Calculated properties

| Crystal | Symmetry | System | Method | Electron affinity [eV] |
|---|---|---|---|---|
| Cu<sub>3</sub>O<sub>2</sub>F<sub>2</sub> | #14 | (010) surface, t<sub>film</sub> = 12.0 Å | DFT-r2SCAN | 5.22 |
| barium zincate (BaZnO<sub>2</sub>) | #33 | (010) surface, t<sub>film</sub> = 11.0 Å | DFT-HSE06 | 1.08 |
| NiPtSr<sub>2</sub>O<sub>6</sub> | #148 | (11-20) surface, t<sub>film</sub> = 11.1 Å | DFT-HSE06 | 5.57 |
| HgCd<sub>2</sub>O<sub>3</sub> | #44 | (010) surface, t<sub>film</sub> = 16.2 Å | DFT (LDA) | 5.90 |
| B<sub>5</sub>As<sub>3</sub>Sb<sub>2</sub> | #5 | (100) surface, t<sub>film</sub> = 7.8 Å | HISS | 4.96 |
| In<sub>2</sub>GeTe | #122 | (110) surface, t<sub>film</sub> = 6.8 Å | HISS | 4.13 |
| AlGaBAs<sub>3</sub> | #8 | (010) surface, t<sub>film</sub> = 5.6 Å | DFT-PBEsol | 5.04 |
| PtNa<sub>2</sub>I<sub>6</sub> | #148 | 2D form, number of layers: 1 | rev-vdW-DF2 | 5.03 |